DFT results

| compound | case | theory | theoretical gap between filled and empty levels [eV] |
|---|---|---|---|
| thortveitite-type Sc2Ge2O7 | Co_Ge, 1 in every 8 substituted | DFT-PBEsol | 0.812 |